Simulation summary

When Lu3IrO6 (R-3, #148) is calculated with DFT (r2SCAN) (remark: doubtful), the hole eff. mass (directional harmonic avg.) is 2.344 m_0.

We ran rVV10 on C6H6IAs (P21/m) (remark: doubtful) and found that its hole eff. mass (directional harmonic avg.) is 3.416 m_0.

When MgSnO3 (Cmcm) is calculated with WC, the hole eff. mass (directional harmonic avg.) is 1.845 m_0.

We ran rSCAN on Bi2O2S (Pnnm) and found that its hole eff. mass (directional harmonic avg.) is 0.866 m_0.

We ran r²SCAN+D3(BJ) on C22H14N2O2S (C2/c, #15) (under biaxial strain of +1.6% in the (100) plane) (remark: doubtful) and found that its hole eff. mass (directional harmonic avg.) is 6.773 m_0.

When GdGaO3 (Pm-3m) is calculated with BLYP+U+SOC, the hole eff. mass (directional harmonic avg.) is 0.755 m_0, the maximum local spin moment is 6.808 Bohr magnetons and the maximum absolute local orbital moment is 0.009 Bohr magnetons.

When GeH2Cl2 (C2/m, #12) is calculated with MS2 (remark: doubtful), the hole eff. mass (directional harmonic avg.) is 3.593 m_0.

We ran DFT (r2SCAN) on CuAgP2O4 (P1, #1) (remark: doubtful) and found that its hole eff. mass (directional harmonic avg.) is 3.107 m_0.

We ran mTASK on BaBiAsO6 (P312) (remark: doubtful) and found that its hole eff. mass (directional harmonic avg.) is 7.766 m_0.

We ran GAM on YAgSeTe (R-3m, #166) (keeping the LaAgSeTe lattice) and found that its hole eff. mass (directional harmonic avg.) is 0.771 m_0.

When C51H33Cl3O4S4 (P1, #1) is calculated with LMBJ (remark: doubtful), the hole eff. mass (directional harmonic avg.) is 5.138 m_0.

We ran rVV10 on C4H11NO2S (Pmn21, #31) (+1.12% shear deformation between [100] and [001]) and found that its hole eff. mass (directional harmonic avg.) is 1.432 m_0, its E_strained − E_unstrained is 0.055 meV atom⁻¹ and its τ is 0.182 GPa.

When In3Al2P3As2 (Cm, #8) is calculated with WC, the hole eff. mass (directional harmonic avg.) is 0.168 m_0.

We ran DFT (r2SCAN) on CsAcTe2 (P63/mmc, #194) and found that its hole eff. mass (directional harmonic avg.) is 0.736 m_0, its modulus of rigidity (Hill average) is 13.29 GPa, its aggregate Young's modulus Y (VRH) is 33.68 GPa, its stiffness matrix element C11 is 41.82 GPa and its stiffness matrix element C12 is 16.64 GPa.

When YBO3 (R-3c, #167) is calculated with DFT (r2SCAN), the hole eff. mass (directional harmonic avg.) is 1.710 m_0 and the median energy of optical excitations is 11.12 eV.

When InAl3Se4 (P63mc, #186) is calculated with TASK, the hole eff. mass (directional harmonic avg.) is 0.632 m_0 and the median energy of optical excitations is 6.537 eV.